Computed values

Crystal; Symmetry; System; Functional; Result
W3TiN4; Pm; -; DFT (LDA); DOS within ~0.2 eV of E_F 0.215 states/eV per atom
monoclinic IrSnSe4; C2/m, monoclinic; -; HSE06+D3(BJ); DOS within ~0.2 eV of E_F 0.393 states/eV per atom
LaIrSi3; I4mm; -; optB86b-vdW+U; DOS within ~0.2 eV of E_F 0.328 states/eV per atom
Hf2PdN; R-3m; -; DFT (LDA); "DOS within ~0.2 eV of E_F 0.548 states/eV per atom; Fermi-surface average of v_F 3.924 10⁵ m/s"
trigonal vanadium ditelluride (VTe2); P-3m1, trigonal; +3.6% shear strain between [1-100] and [0001]; HSE06+D3(BJ); "DOS within ~0.2 eV of E_F 0.387 states/eV per atom; spin polarisation in the vicinity of the Fermi level 44.83 %; maximum atom-resolved spin moment 1.827 μB; energy difference ΔE with respect to the unstrained lattice 2.310 meV atom⁻¹; shear stress 0.827 GPa"
orthorhombic MgPdZn; Amm2, orthorhombic; -; DFT-PBEsol; "DOS within ~0.2 eV of E_F 0.260 states/eV per atom; Voigt–Reuss–Hill shear modulus 45.87 GPa; Hill Young's modulus E_H 119.8 GPa; direction-averaged Drude plasma frequency 6.073 eV; directionally averaged resistivity–mean free path product 12.51 10⁻¹⁶ Ω m²; Poisson's ratio (Voigt–Reuss–Hill average) 0.306"
monoclinic ZnSi; P21/m, monoclinic; -; r2SCAN-L; DOS within ~0.2 eV of E_F 0.202 states/eV per atom
tetragonal LiYTe2; P4/mmm, tetragonal; -; DFT (LDA); "DOS within ~0.2 eV of E_F 0.228 states/eV per atom; Fermi-surface average of v_F 2.777 10⁵ m/s"